DFT results

HSE06 run on C (Fd-3m), Mg on C's site next to a vacancy of C, charge +1, spin 3/2, about C2h symmetry, nucleus: C with 4 C at 1.54 to 1.56 Å, 4.46 Å from the atom with the most spin, mean of 8 alike (remark: a state with opposed spins is lower; the ground state is unsure) finished: isotropic ¹³C hyperfine coupling a = 5.40 MHz, axial ¹³C hyperfine coupling b (A∥ = a + 2b) = 0.89 MHz, net spin on the atom (in its Voronoi cell) = 0.018 electrons, net s spin on the atom (in its PAW sphere) = 0.003 electrons, net p spin on the atom (in its PAW sphere) = 0.011 electrons
r2SCAN on HSE06 geometries run on 4H-SiC (P6₃mc), C-Mg pair (CSi–MgSi), 4H polytype, charge +1, spin 3/2, on the hexagonal site of Si and the quasi-cubic site of Si, about Cs symmetry, nucleus: C with 3 C at 1.42 to 1.55 Å, part of the defect, 2.71 Å from the atom with the most spin (remark: in a test radical the isotropic part was over 25% off the all-electron value) finished: isotropic ¹³C hyperfine coupling a = 0.92 MHz, axial ¹³C hyperfine coupling b (A∥ = a + 2b) = -1.19 MHz
r2SCAN on HSE06 geometries run on corundum (Al₂O₃), C-C pair (CAl–CAl), charge +3, spin 1/2, about C1 symmetry, nucleus: C with 3 O at 1.27 to 1.31 Å, part of the defect, 4.17 Å from the atom with the most spin (remark: in a test radical the isotropic part was over 25% off the all-electron value) finished: isotropic ¹³C hyperfine coupling a = -0.08 MHz, axial ¹³C hyperfine coupling b (A∥ = a + 2b) = 0.21 MHz
DD-PBE0 on HSE06 geometries run on monoclinic ZrO₂ (P2₁/c), Al-C pair (AlZr–CO), charge +2, spin 1/2, on the O site with 3 Zr at a mean 2.09 Å, about C1 symmetry, nucleus: C with 2 O at 1.34 to 1.38 Å, 1 Al at 1.94 Å and 1 Zr at 2.63 Å, part of the defect and with the most spin finished: isotropic ¹³C hyperfine coupling a = 50.9 MHz, axial ¹³C hyperfine coupling b (A∥ = a + 2b) = 52.2 MHz, net spin on the atom (in its Voronoi cell) = 0.514 electrons
PBEsol on HSE06 geometries run on m-HfO₂, C-Cu pair (C_{O}–Cuᵢ), charge 0, spin 1/2, on the O site with 4 Hf at a mean 2.20 Å, about C1 symmetry, nucleus: C with 1 Cu at 1.87 Å and 4 Hf at 2.20 to 2.33 Å, part of the defect and with the most spin finished: isotropic ¹³C hyperfine coupling a = 34.8 MHz, axial ¹³C hyperfine coupling b (A∥ = a + 2b) = 46.8 MHz, net spin on the atom (in its Voronoi cell) = 0.546 electrons